Se for Ge in plane 1 (site 3, with 1 Ti, 2 Ge and 1 Si as neighbours) at a contact of amorphous Ti0.33(Si,Ge)0.67 on Si0.5Ge0.5, sample 2 | a tunnelling model on HSE06 + spin-orbit coupling | log10(contact resistivity in ohm-cm²) -9.28
Ga-on-Si defect in atomic layer 2 (site 1, next to 4 Si atoms) of the Si/amorphous Ti0.50Si0.50 junction, sample 14 | a tunnelling model on HSE06 + spin-orbit coupling | log10(contact resistivity in ohm-cm²) -8.66
substitutional Al on Ge site 4, coordinated by 1 Ti, 3 Ge and 1 Si, in atomic layer 2 of the Si0.5Ge0.5/amorphous Ti0.33(Si,Ge)0.67 interface (sample 4) | a tunnelling model on HSE06 + spin-orbit coupling | log10(contact resistivity in ohm-cm²) -9.05
P dopant occupying Si site 1 in layer 1 of an amorphous Ti0.50(Si,Ge)0.50 contact to Si0.5Ge0.5 (3 Ge and 1 Si nearest neighbors, sample 15) | a tunnelling model on r2SCAN (unrelaxed) | log10(contact resistivity in ohm-cm²) -9.25
substitutional S on Ge site 3 (4 Ti and 3 Si neighbors) in the amorphous Ti0.50(Si,Ge)0.50 contact film on Si0.5Ge0.5 (wide sample 3) | a tunnelling model on HSE06 + spin-orbit coupling | log10(contact resistivity in ohm-cm²) -8.85
interface sample 2 of amorphous Ni0.50(Si,Ge)0.50 on Si0.5Ge0.5 with Ge replaced by Sb in layer 3 (site 4, 4-fold coordinated by Si) | a tunnelling model on HSE06 + spin-orbit coupling | log10(contact resistivity in ohm-cm²) -9.32
substitutional P on Si site 2 (1 Ti and 4 Si neighbors) in layer 2 of the a-Ti0.50Si0.50/Si interface (sample 7) | a tunnelling model on HSE06 + spin-orbit coupling | log10(contact resistivity in ohm-cm²) -9.18
Sb-on-Si defect in atomic layer 2 (site 1, next to 4 Si atoms) of the Si/amorphous Co0.50Si0.50 junction, sample 4 | a tunnelling model on HSE06 + spin-orbit coupling | log10(contact resistivity in ohm-cm²) -9.10
Sb-on-Si defect in atomic layer 2 (site 1, next to 4 Si atoms) of the Si/amorphous Ti0.50Si0.50 junction, sample 15 | a tunnelling model on HSE06 + spin-orbit coupling | log10(contact resistivity in ohm-cm²) -9.21
a-Ti0.50(Si,Ge)0.50/Si0.5Ge0.5 (wide contact sample 6, dopant: Sb on Ge, plane 4, site 6, NN: 2 Ge, 2 Si) | a tunnelling model on HSE06 + spin-orbit coupling | log10(contact resistivity in ohm-cm²) -9.16
wide sample 4 of the a-Ti0.50(Si,Ge)0.50/Si0.5Ge0.5 interface with the Ge atom at film site 11 replaced by In (coordination shell of 4 Ti, 2 Ge and 1 Si) | a tunnelling model on HSE06 + spin-orbit coupling | log10(contact resistivity in ohm-cm²) -8.82
P_Si in the film at the a-Co0.50Si0.50/Si interface (sample 1, site 2, neighbors: 4 Co, 2 Si) | a tunnelling model on HSE06 + spin-orbit coupling | log10(contact resistivity in ohm-cm²) -8.46